{"compound": "cubic K4GeSe4", "space_group": "P-43n, cubic", "system": "Cr_Ge center, Wyckoff 2a (0, 0, 0), at the chemical potential limit that most favors the defect", "method": "r2SCAN+rVV10 with HSE06 band edges", "defect formation energy at the valence band maximum (q = +2) [eV]": -0.24, "defect formation energy at the valence band maximum (q = +1) [eV]": -0.49, "defect formation energy at the valence band maximum (q = 0) [eV]": 0.03, "defect formation energy at the valence band maximum (q = -1) [eV]": 2.49, "defect formation energy at the valence band maximum (q = -2) [eV]": 6.01}
{"compound": "triclinic AgBiFe2O6(O2)", "space_group": "P1, triclinic", "system": "(111) facet, top layer half a plane of O, then O, from the bulk band edges", "method": "HSE06", "electron affinity χ [eV]": 5.8}
{"compound": "(10-11) corundum-type Mg4Nb2O9 surface", "system": "top layer O (out of 3 O), then Mg (out of Mg2Nb), O (out of 3 O), 2 O (out of 3 O), MgNb (out of Mg2Nb), 2 O (out of 3 O) and Mg2Nb, from the bulk band edges", "method": "r2SCAN", "electron affinity χ [eV]": 2.8}
{"compound": "BaGd2PdO5", "space_group": "P4/mbm", "system": "(101) surface, ending in Gd over 2 O, from the bulk band edges", "method": "HSE06", "electron affinity χ [eV]": 0.9}
{"compound": "BaTi5O11", "space_group": "P21/c", "system": "interstitial Ba", "method": "r2SCAN with HSE06 band edges", "(+2/+1) charge transition level above the VBM [eV]": 3.77, "(+2/+1) charge transition level below the CBM [eV]": 0.52}
{"compound": "(0001) hexagonal GdCuGe surface", "space_group": "P63/mmc, hexagonal", "system": "top layer half a plane of Gd, then CuGe", "method": "r2SCAN", "surface energy [J m-2]": 1.5}
{"compound": "(110) orthorhombic ordered LaSe0.75S0.25 surface", "space_group": "Cmmm, orthorhombic", "system": "top layer 2 La, then 2 Se", "method": "r2SCAN+rVV10", "work function Φ [eV]": 3.4}
{"compound": "triclinic ordered Hf0.25Zr0.75O2", "space_group": "P1, triclinic", "system": "Cl_O center, Wyckoff 1a (0.34, 0.36, 0.4), at the chemical potential limit that most favors the defect", "method": "r2SCAN with HSE06 band edges", "E_form (E_F at midgap) [eV]": 0.99}